First-principles data

At the r²SCAN level, TaTeF2 (space group P4/mmm) shows an electronic DOS in a window of about ±0.4 eV centered on the Fermi energy of 0.538 states/eV per atom.
According to SevenNet-0 (machine-learned potential), InBAl2Sb2P2 (space group Pmm2) has an enthalpy of mixing ΔH_mix from the Pmm2 end members InBAl2Sb4 and InBAl2P4 of 82.45 meV/atom.